Calculated properties

Compound, Space group, Case, Theory, Remark, E_surf [J/m²]
RhCo, P-6m2, "(11-20) facet, 7.9 Å film", vdW-DF-cx, doubtful: it includes the strain energy of another functional's geometry, 3.09